First-principles data

Calculations on MoTe2 [P21/m] with LDA yield an electronic density of states near the Fermi level (within about 0.4 eV) of 0.373 states/eV per atom. With RPBE, we obtain for Ni3PtGeSi3 [Pm] an electronic density of states near the Fermi level (within about 0.4 eV) of 0.321 states/eV per atom. Calculations on Cu substituting for Mg in MgSnSb2 [R3m] (14.3% Cu) with PBEsol yield an electronic density of states near the Fermi level (within about 0.4 eV) of 0.274 states/eV per atom. Calculations on Ba2MgInSi2 (barium magnesium indium silicide) [Pmm2] with r2SCAN yield an electronic density of states near the Fermi level (within about 0.4 eV) of 0.423 states/eV per atom. Calculations on the Au-Cu-Sn compound AuCuSn2 [P3m1] with PBE+D3(BJ) yield an electronic density of states near the Fermi level (within about 0.4 eV) of 0.331 states/eV per atom. With revPBE+D3(BJ), we obtain for a neutral C interstitial in Al2Cu [C2/m] (36-atom cell) an electronic density of states near the Fermi level (within about 0.4 eV) of 0.337 states/eV per atom. Calculations on substitutional lead on the aluminum site (next to 9 Al, 2 Mo and 3 Ru) in Mo-Ru-Al compound MoRuAl4 [Cmmm] (1 in 24) with r2SCAN+rVV10 yield an electronic density of states near the Fermi level (within about 0.4 eV) of 0.764 states/eV per atom. Calculations on substitutional silver on the platinum site (6-fold site) in Ba-Pt compound BaPt5 [P6/mmm] (6.67% Ag) with PBE (remark: doubtful: the average over energy may be far from the value at the Fermi level itself, and can even change the other way) yield an electronic density of states near the Fermi level (within about 0.4 eV) of 0.715 states/eV per atom. With PBEsol, we obtain for a neutral selenium vacancy (next to 3 Fe and 3 Mn) in Mn2FeSSe2 [P3m1] (24-atom cell) an electronic density of states near the Fermi level (within about 0.4 eV) of 0.796 states/eV per atom, a DOS spin polarization near EF of -16.68 %, a net magnetic moment of the simulation cell (spin only) of 38.52 Bohr magnetons and a largest atomic spin magnetic moment of 3.828 Bohr magnetons. With r2SCAN, we obtain for rocksalt hafnium monocarbide [Fm-3m] an electronic density of states near the Fermi level (within about 0.4 eV) of 0.125 states/eV per atom. Calculations on a neutral fluorine interstitial in hafnium ditelluride (HfTe2) [P-3m1] (27-atom cell) with r2SCAN yield an electronic density of states near the Fermi level (within about 0.4 eV) of 0.225 states/eV per atom. With PBE+D3(BJ), we obtain for substitutional selenium on the nitrogen site (site 1 of 4) in In2AlN2As [Pm] (12.5% Se) an electronic density of states near the Fermi level (within about 0.4 eV) of 0.133 states/eV per atom. With PBEsol, we obtain for substitutional hafnium on the molybdenum site (site 4 of 4) in Ti-Ta-Mo compound TiTa3Mo4 [Cmm2] (25% Hf) an electronic density of states near the Fermi level (within about 0.4 eV) of 1.055 states/eV per atom. With PBEsol, we obtain for substitutional gold on the ruthenium site (next to 2 Pt, 4 Rh and 6 Ru) in Ru-Rh-Pt compound Ru2RhPt [Pmm2] (6.25% Au) an electronic density of states near the Fermi level (within about 0.4 eV) of 1.267 states/eV per atom. With r2SCAN+D3(BJ), we obtain for a neutral S-on-Se antisite in NbMoS2Se2 [P-6m2] (24-atom cell) (remark: doubtful: the cells may differ in a second way, such as a distortion that only some of them made, so their differences needn't come from the stated change) an electronic density of states near the Fermi level (within about 0.4 eV) of 0.421 states/eV per atom. Calculations on a neutral Re vacancy (site 3 of 3) in Re7B3 [P63mc] (40-atom cell) with PBE yield an electronic density of states near the Fermi level (within about 0.4 eV) of 0.538 states/eV per atom.